DFT results

## reaction Ti(N(CH3)2)2Cl2(g) + (CH3)3CNH2(g) → TiN(s) + 1/2 CH3CH(CH3)CH3(g) + 1/2 CH3C(CH2)CH3(g) + HN(CH3)2(g) + CH3NCH2(g) + 2 HCl(g)
optB88-vdW//rev-vdW-DF2 results
remark: this method missed its lab check, putting depositions too far uphill
E_elec(products) − E_elec(reactants): 2.08 eV
free energy change of the reaction at 200 °C, 1 bar of each gas: -0.19 eV
free energy change of the reaction at 300 °C, 1 bar of each gas: -0.58 eV
free energy change of the reaction at 400 °C, 1 bar of each gas: -0.98 eV

## breaking of the silicon-silicon bond in Si(OH)3-SiH2F (a molecular model of silicon) by the HF2⁻ ion in water, microsolvated by 3 extra waters, 1 mol/L etchant, associative route
ωB97M-V/SMD//B3LYP-D4 results
remark: this method missed its lab check
activation free energy at 25 °C (largest rise from the reactants or any earlier minimum): 54.7 kJ/mol
log10 of the per-bond transition state theory rate in s⁻¹ at 25 °C in 1 M etchant: 3.2
log10 of the bimolecular Eyring rate constant per bond (L mol⁻¹ s⁻¹, 25 °C, dilute limit): 3.2

## amorphous ternary oxide containing indium and zinc in a mole ratio of 2 to 1, In atom (with a share of the trapped electrons; neighbours O at 2.08, 2.09 and 2.28 Å; nearest metal Zn at 2.60 Å; 2.93 Å from the defect) at interstitial H (charge -1; as a hydroxyl; nearest metals Zn at 2.4 Å, In at 2.8 Å, In at 2.9 Å, In at 3.0 Å and In at 3.1 Å)
HSE06 on r²SCAN geometries results
remark: such values missed their lab check, which had only other elements; a learned potential made the glass; metals trap two of the electrons, and in HSE06 such forms are almost never as stable as charge +1; the sign means little, as η is near 1
¹¹⁵In quadrupolar coupling constant C_Q: 377 MHz
asymmetry parameter of the nuclear quadrupole interaction: 0.87

## rock-salt TiC (Fm-3m, #225), point defect Mg(Ti)
RPBE results
remark: not checked against measurements
defect relaxation volume: 3.0 Å3
dE_f/dε for biaxial strain in the (001) plane, tension positive: -67 meV/%
formation energy change per unit tensile strain under [100] uniaxial stress: -27 meV/%

## aq. H2O2 oxidation of GeHF2-SiH3 (Ge-Si bond, SiGe cluster model), multistep oxidation in 1 M etchant with 3 extra explicit solvent waters
PBE0-D3(BJ)/SMD//B3LYP-D4 results
remark: this method missed its lab check
Gibbs energy of the third transition state relative to the separated reactants (Ge-O forms, O-O breaks and 2 H transfers, 25 °C): 71.1 kJ/mol

## wz-ZnS with a cation-site Mg concentration of 25%, zero pressure, single Zn36Mg12S48 SQS realization, uniform (no nucleation or domain walls) switching through the layered hexagonal structure
LDA results
switched charge density along c divided by two (Ps): 63.5 μC/cm²

## α-cristobalite SiO2(101) at a hydroxyl coverage of 4.9 nm⁻² (one OH per silanol Si), reaction Al-O-H* + LaCp3 → Al-O-La(C5H5)2* + CpH (next cycle's ligand exchange; following O-H* + AlMe3 → O-AlMe2* + CH4 and then O-AlMe2* + H2O → O-AlMe(OH)* + CH4 and then O-AlMe(OH)* + H2O → O-Al(OH)2* + CH4; the grafted Al is bonded to one O and one OH of the surface), simulation box cross-sectional area: 1.63 nm2
transition-state theory on HSE06-D3(BJ)//r²SCAN+rVV10 results
remark: r2SCAN+rVV10 missed its lab check on barriers; the products lie above the transition state; the reference surface relaxed to a lower form; the starting fragment isn't quite the equation's
base-10 logarithm of the forward reaction rate constant (s⁻¹) from the adsorbed complex at 100 °C: 7.3
base-10 logarithm of the forward reaction rate constant (s⁻¹) from the adsorbed complex at 200 °C: 8.5
base-10 logarithm of the forward reaction rate constant (s⁻¹) from the adsorbed complex at 300 °C: 9.3
base-10 logarithm of the forward reaction rate constant (s⁻¹) from the adsorbed complex at 400 °C: 9.9

## w-AlN, (V(N)–Ca(Al)) defect complex, charge -1, spin 1/2, about C1 symmetry, nucleus: Al with 3 N at 1.88 to 1.94 Å, 3.17 Å from the atom with the most spin
r²SCAN on HSE06 geometries results
remark: the sign means little, as η is near 1
²⁷Al nuclear quadrupole coupling constant (NQCC): 3.96 MHz

## GeS2 glass, one triplet O2 molecule
transition-state theory on r²SCAN on r²SCAN+rVV10 geometries results
remark: not checked against measurements; a learned potential made the glass; the search can miss sites where the gas takes an electron or reacts; uncertain by an order of magnitude or more; a real film may be far more permeable; in some cells one of the path's saddles is unconfirmed, so the barrier may be too low, or the top is approximate, as no saddle converged
log10 permeability in mol/(m s Pa) at 25 °C (dilute-gas limit, median of 5 cells): -24.0
log10 permeability in mol/(m s Pa) at 200 °C (dilute-gas limit, median of 5 cells): -20.6
log10 permeability in mol/(m s Pa) at 400 °C (dilute-gas limit, median of 5 cells): -18.7

## Ga2O3 glass, reaction Ga-O + NH3 → Ga-NH2 + H-O of one molecule with one Ga-O bond, for cleavage of one 1.78 Å bond selected for a low transition-state energy, where the attacked Ga has 4 O neighbors and the departing O has 2 Ga neighbors, with an Ga–O–Ga angle of 140°
PBE0-D3(BJ) on r²SCAN+rVV10 geometries results
remark: the same calculation in r2SCAN+rVV10 missed its lab check on reaction energies; a learned potential made the glass; other bonds change too; the search is unsure in glasses with a metal; the attacked bond doesn't fully break
E(product) − E(empty glass) − E(free molecule): -0.54 eV

## one adsorbed Zr atom on the bare (10-10) surface of GaN
r²SCAN+rVV10 results
adatom–N bond length (shortest) at the lowest-barrier diffusion transition state: 1.86 Å
vertical distance above the clean surface's outermost atom at the saddle of the minimum-barrier hop: 1.69 Å
Bader charge at the transition state of the lowest-barrier hop: 1.22 e
abs(μ_spin) on the adatom (Hirshfeld, easiest-hop saddle): 1.24 μB

## amorphous ternary oxide containing gallium and zinc in a mole ratio of 1 to 2, O atom (bonded to 1 Ga and 2 Zn; 3.93 Å from the defect) at interstitial H (charge +1; as a hydroxyl; nearest metals Zn at 2.3 Å, Zn at 2.4 Å, Ga at 2.5 Å, Zn at 2.5 Å and Zn at 2.5 Å)
LAK on r²SCAN geometries results
remark: such values missed their lab check; a learned potential made the glass
¹⁷O quadrupole coupling C_Q (eQV_zz/h): -3.89 MHz

## amorphous Al2O3 film with TaN(001) top and bottom electrodes and 4.8 × 10¹⁴ cm⁻² of extra oxygen, Ta atom (bonded to 1 C at 1.82 Å and 5 N at 2.14 to 2.67 Å; bonded to the added C; 0.3 Å outside the electrode's outer plane) at C on O's site (2.1 Å into the amorphous Al2O3 from the electrode's outer plane) in a stack
LAK ΔSCF on r²SCAN geometries results
remark: atoms' shifts narrowly missed their lab check; one small model of the interface; the stack has a lower, rebuilt form
Ta 4f binding-energy shift from gaseous TaF5 (Fermi-level reference for the solid, vacuum-level reference for the gas): -12.36 eV
Ta 4f CLS vs. the average BE in the defect-free electrode interior: -0.72 eV

## amorphous oxide with a metal composition of In:Ga:Zn = 1:3:6, Zn atom (bonded to 5 O; 3.74 Å from the defect) at an O vacancy (charge 0; the missing O was bonded to 1 Ga and 2 Zn; nearest metals Zn at 1.3 Å, Ga at 1.6 Å, Ga at 2.8 Å, Zn at 2.9 Å and Zn at 3.4 Å)
r²SCAN results
remark: not checked against measurements; a learned potential made the glass; with the core hole its sign may differ
Zn 1s binding energy shift in the initial-state approximation, relative to the Zn mean in the pristine film: 0.50 eV
change in the atom's initial-state Zn 1s binding energy on introducing the defect: 0.23 eV

## Si-Si bond of SiF-Si at a corner of an H-terminated ten-atom silicon cluster (a (111) surface model), oxidized by H2O2 in the presence of HF in water, microsolvated by 3 additional waters, 1 M etchant with its components preassociated, oxidation via a stepwise route
ωB97M-V/SMD//B3LYP-D4 results
remark: this method missed its lab check
G_rel of the reactant complex (RC) at 25 °C, with the infinitely separated reactants set to zero: 22.6 kJ/mol
G_rel of the Si–O bond-forming, H-transfer transition state TS1 (25 °C, zero at separated reactants): 74.5 kJ/mol
TS2 free energy relative to the sum of the isolated reactants (Si-O forms as Si-Si and O-O break with H transfer, T = 25 °C): 84.8 kJ/mol
Gibbs free energy of the product complex relative to the separated reactants at 25 °C: -480.4 kJ/mol

## CO2 on the unpassivated (10-10) face of wurtzite ZnO, coverage 0.75 × 10¹⁴ cm⁻², molecular state
r²SCAN+rVV10 results
shortest bond length between an O atom of the adsorbate and an Zn atom of the surface: 2.02 Å
shortest bond length between an C atom of the adsorbate and an O atom of the surface: 1.37 Å
largest adsorption-induced change in C-O bond length: 0.106 Å

## reaction MoCp2* → Mo(cyclo[CCHCHCHCH])(Cp)* + H* on Mo/Si-terminated tetragonal MoSi2(110)
rev-vdW-DF2 results
remark: this method missed its lab check
activation energy from the adsorbed reactant: 0.38 eV

## an intermediate of the gas-phase ligand exchange Ta(CH3)F4 + Al(CH3)3 → Ta(CH3)2F3 + Al(CH3)2F, singlet, with both the old and the new bonds
PBE0-D3(BJ)//ωB97X-D3(BJ) results
remark: not checked against measurements
enthalpy at 298 K with respect to the infinitely separated reactants: -81.2 kJ/mol

## a free-standing (0001) film of 7 cation layers cut from α (corundum, R-3c) Al2O3, indexed on a 4.8 × 4.8 × 13.0 Å cell, 2×2 cell, bare, doped with 2 N for O and 1 O vacancy per 78 Å² cell, dopants in the outermost cation layer
r²SCAN+rVV10 results
remark: not checked against measurements; the k-mesh can miss a band edge
ionization energy (IE) on the side nearer the dopant atoms: 5.20 eV
IE (face away from the dopants): 4.61 eV
dopant-side electron affinity: 2.12 eV
electron affinity of the far surface: 1.52 eV
calculated band gap (counting any surface states): 3.08 eV

## zinc-blende GaAs, (Ga(As)–Cu(Ga)) defect complex, most stable geometry for each charge state
HSE06 results
thermodynamic transition level ε(-1/-2) relative to the valence band maximum at a hydrostatic volumetric strain of -1.5%: 0.643 eV
thermodynamic transition level ε(-1/-2) relative to the valence band maximum at a hydrostatic volumetric strain of +1.5%: 0.612 eV
Ev-referenced -1/-2 charge-state transition energy at -2% biaxial strain in the (001) plane, most favourable orientation: 0.634 eV
Ev-referenced -1/-2 charge-state transition energy at +2% biaxial strain in the (001) plane, most favourable orientation: 0.507 eV
Fermi level above EV at which the stable charge state changes between -1 and -2, for the lowest-energy defect orientation at -1% strain under uniaxial stress along [110]: 0.576 eV
Fermi level above EV at which the stable charge state changes between -1 and -2, for the lowest-energy defect orientation at +1% strain under uniaxial stress along [110]: 0.614 eV

## amorphous ternary oxide containing indium and zinc in a mole ratio of 1 to 3, O atom (bonded to 4 Zn; 3.07 Å from the defect) at two interstitial H from a split H2 (charge 0; as one H on metal and a hydroxyl; the metals nearest to either H are Zn at 1.6 Å, Zn at 1.7 Å, Zn at 2.5 Å, Zn at 2.5 Å and In at 2.7 Å)
r²SCAN results
remark: not checked against measurements; a learned potential made the glass; includes a lasting rearrangement of the glass; with the core hole its sign may differ
O 1s binding energy shift in the initial-state approximation, relative to the O mean in the pristine film: 0.42 eV
change in the atom's initial-state O 1s binding energy on introducing the defect: 0.02 eV

## InN (0001) surface, 2×2, In adatoms, otherwise adsorbate-free, neutral Sn atom on In's site, slab model with a 1.30 nm² lateral cell
HSE06-D3(BJ)//r²SCAN+rVV10 results
remark: r2SCAN+rVV10 missed its lab check; the polar slab has an unscreened field
energy of segregation from the 5th atomic layer into an adatom's place (negative when favoured): -0.52 eV
energy change on moving the solute from the fifth atomic layer to a top-layer site that carries an adatom (negative if favourable): -0.61 eV
energy of segregation to atomic layer 3 from atomic layer 5 (negative values favor segregation): -0.34 eV

## gaseous 1,3-butadiene, C atom (bonded to H and 2 C; one of 2 alike), in the isolated-molecule limit
all-electron r²SCAN ΔSCF on r²SCAN+rVV10 geometries results
C 1s CLS relative to C coordinated to 4 H in an isolated CH4 molecule: -0.03 eV

## CH3CH(CH3)CH3 on the Al-terminated (110) surface of D0₂₃ ZrAl3
RPBE//rev-vdW-DF2 results
remark: the same calculation in rev-vdW-DF2 missed its lab check
adsorption energy E_ads (negative = bound): 0.14 eV
energy of formation from CH4(g) and H2(g): 2.51 eV

## amorphous oxide with a metal composition of In:Ga:Zn = 5:1:3, O atom (of a hydroxyl; neighbours Ga at 1.87 Å (which has 4 O), In at 2.18 Å (5 O); H at 0.990 Å; 0.99 Å from the defect) at interstitial H (charge +1; as a hydroxyl; nearest metals In at 2.5 Å, Ga at 2.5 Å, Zn at 2.9 Å, In at 2.9 Å and In at 3.1 Å)
r²SCAN with half a core hole results
remark: such values missed their lab check; a learned potential made the glass; includes a lasting rearrangement of the glass
O K-edge XAS onset shift vs. the same atom in the defect-free structure: 2.21 eV
E_centroid(with defect) − E_centroid(without defect) for the same atom's O K-edge absorption: 1.77 eV

## amorphous ternary oxide containing indium and zinc in a mole ratio of 5 to 1, In atom (bonded to 5 O; 2.64 Å from the defect) at interstitial H (charge +1; as a hydroxyl; nearest metals In at 2.6 Å, In at 2.6 Å, In at 2.6 Å, In at 2.8 Å and Zn at 2.8 Å)
HSE06 on r²SCAN geometries results
remark: such values missed their lab check, which had only other elements; a learned potential made the glass; includes a lasting rearrangement of the glass
¹¹⁵In quadrupolar coupling constant C_Q: -188 MHz

## bare Si(111), with adatoms and rest atoms (2×2), Cl atom (bonded to Si of the surface) of reacted SiMe3Cl (split into C3H9Si (on Si) and Cl (on Si)), coverage 0.65 per nm²
HSE06 ΔSCF on r²SCAN+rVV10 geometries results
remark: its lab check passed, but had no case like this; the real surface's full reconstruction is left out; other products may be lower
Cl 2p3/2 core ionization energy (relative to the vacuum level of the surface with no adsorbate, calibrated using one experimental peak): 203.72 eV

## O vacancy with 2 added F atoms near the amorphous HfO2/amorphous SiO2 interface, a-HfO2 side of interface 1, d = 2.0 Å
r²SCAN results
remark: one site in one model; the defect moves or rebonds away from this site; a lower structure may be missing; not checked against measurements
ΔE_pass relative to F2 molecules, EF at mid-gap of a-HfO2 (negative = exothermic): -8.77 eV
passivation energy, 2 HF in and H2 out, exothermic < 0, Fermi level at amorphous HfO2 mid-gap: -3.13 eV

## clean Ru(0001), ordered monolayer of the carboxylic acid C12H22O2 (R-COOH → RCOO* + ½ H2, R = undec-10-enyl), coverage 3.97 molecules nm⁻², 1 per surface cell
optB88-vdW on rev-vdW-DF2 geometries results
remark: not checked against measurements; noisy by about 0.05 eV
substrate work function before coating: 5.32 eV

## β-Si3N4(0001) with mixed NH2 (6.0 per nm²) and NH (6.0 per nm²) termination, reaction N-WCl4* + NH3 + NH3 → N-WCl3(NH2)* + NH3·HCl (co-reactant's ligand exchange; following N-H* + WCl5 → N-WCl4* + HCl; the grafted W is bonded to one N of the surface; one surface proton has also moved), slab model with a 1.50 nm² lateral cell
r²SCAN+rVV10 results
remark: this method missed its lab check on barriers
activation barrier relative to the adsorbed state: 1.12 eV
apparent barrier referenced to separated reactants: -0.26 eV
reverse reaction barrier measured from an intermediate: 0.58 eV

## RuSi (Pm-3m, #221), point defect Hf(Si), chemical potentials bounded by the elemental phases or spontaneous vacancy formation, competing compounds not considered
r²SCAN results
remark: not checked against measurements
solution energy of Hf under Ru-rich conditions, relative to bulk Hf: -0.54 eV
solution energy of Hf under Si-rich conditions, relative to bulk Hf: -0.27 eV

## hydroxylated anatase TiO2(001) surface with a terminal OH density of 4.7 nm⁻², reaction OH* + NH3 → NH2* + H2O (surface group's replacement), slab model with a 1.28 nm² lateral cell
r²SCAN+rVV10 results
R(H-O) in the transition-state geometry, new bond: 1.01 Å
R(Ti-N) in the transition-state geometry, new bond: 1.94 Å
R(N-H) in the transition-state geometry, bond broken: 1.72 Å
R(Ti-O) in the transition-state geometry, bond broken: 2.47 Å
lower bound on ν_imag at the transition state: 129 cm-1